Calculated properties

Q: What does r²SCAN give for H2Li2PdPt (space group Pmmm)?
A: The energy of formation is -0.46 eV/atom.